First-principles data

tetragonal ordered Mg2Ge0.5Si0.5 (P4/mmm) | r2SCAN meta-GGA | elastic constant (C11): 124 GPa | elastic constant (C12): 25.0 GPa | elastic constant (C13): 22.4 GPa | elastic constant (C33): 126 GPa | elastic constant (C44): 49.4 GPa | elastic constant (C66): 51.9 GPa
Sc2Ir5GeB2 (P4/mbm) | r2SCAN meta-GGA | elastic constant (C11): 419 GPa | elastic constant (C12): 169 GPa | elastic constant (C13): 176 GPa | elastic constant (C33): 397 GPa | elastic constant (C44): 117 GPa | elastic constant (C66): 153 GPa